monoclinic SrZr₅O₁₁ (strontium zirconium oxide) [P2₁/c]; r2SCAN meta-GGA; volume 14.6 Å³ per atom
monoclinic Pd₅Bi₂ intermetallic [C2/m]; r2SCAN+rVV10; volume 17.8 Å³ per atom
monoclinic La₂Zr₂N₃ (lanthanum zirconium nitride) [C2/m]; r2SCAN meta-GGA; volume 17.7 Å³ per atom
Sc2N [R-3m]; GGA-PBEsol; volume 15.6 Å³ per atom
rhombohedral Pt₂AuIn₄ intermetallic [R-3m]; r2SCAN meta-GGA; volume 21.7 Å³ per atom
orthorhombic BiGaO₃ (bismuth gallium oxide) [Pcca]; r2SCAN meta-GGA; volume 13.9 Å³ per atom
cubic La₃₂SbN₃₁ [Pm-3m]; r2SCAN meta-GGA; volume 19.2 Å³ per atom
orthorhombic Rb₃As₂Cl₉ [Pnma]; r2SCAN+rVV10; volume 27.4 Å³ per atom